formula & symmetry & case & method & remark & result & experimental value \\
\hline
BrCl2IN2 & P-1, triclinic & - & HSE06+D3(BJ) & - & conduction-band effective mass 1.50 mₑ & - \\
BaPdSb & P-6m2, hexagonal & - & PET-OMat-S (machine-learned potential) & - & mean atomic volume 31 A^3/atom & - \\
AlB2LaO6 & R-3, rhombohedral & - & r²SCAN+D3(BJ)-ATM & without LO-TO splitting & ω_max(Γ) 1271 cm^-1 & - \\
TiAl & Cmcm & - & DFT-PBEsol & - & mean atomic volume 16 A^3/atom & - \\
Ti6AlGaC2 & Fm-3m & - & PET-OMAD-S (machine-learned potential) & - & formation energy from the elements -0.7 eV atom⁻¹ & - \\
PSi & P-3m1, trigonal & - & r²SCAN+D3(BJ) & - & structural energy difference relative to the R-3m form 4.86 meV/atom & - \\
AgSrTe3Y & Cmcm, orthorhombic & - & PET-OMAD-S+D3(BJ) (machine-learned potential) & without LO-TO splitting & ω_max(Γ) 177 cm^-1 & - \\
NbRh2Ti5 & P-4m2, tetragonal & - & PBEsol+DMFT & - & calculated energy gap 0.0 eV & - \\
alpha-OPb & - & [001] axis strained uniaxially by +3% & rev-vdW-DF2 & - & min. optical phonon freq. at Γ (imag. as negative) 80.68 cm^-1; directionally averaged lattice thermal conductivity κ_L at 300 K 6.765 W/m-K; lattice thermal conductivity κ_⊥ (normal to c) at 300 K 9.618 W/m-K; lattice thermal conductivity κ_L along c at 300 K 1.059 W/m-K; isotropic average of the lattice thermal conductivity tensor at 300 K in the absence of isotopic disorder 6.772 W/m-K & unstrained OPb (phase not stated): thermal conductivity 2.8 W/(m K) (298 K), thermal conductivity 2.77 W/(m K) (ceramic, 310.9 K, bulk density 7.98 g/cm3) \\
BaNb2O6 & C2/m, monoclinic & [001] axis strained uniaxially by -2.4% & hybrid DFT (HSE06) & - & d_max from O to its first coordination shell 2.178 angstrom; average transverse strain 0.429 % & - \\
Nb5Ta2 & R-3m, rhombohedral & - & WC & - & DOS near E_F (about ±0.2 eV) 1.461 states/eV per atom & - \\
MgPd2Y & P4/mmm, tetragonal & - & DFT-PBEsol & - & orientation-averaged ρλ product 12.24 10⁻¹⁶ Ω m²; bulk resistivity × MFP, basal plane 13.79 10⁻¹⁶ Ω m²; (ρλ)_c 10.00 10⁻¹⁶ Ω m²; ν_H 0.346; longitudinal acoustic velocity (polycrystalline average) 4.431 km s⁻¹; transverse sound velocity v_t of the polycrystalline aggregate 2.150 km s⁻¹ & - \\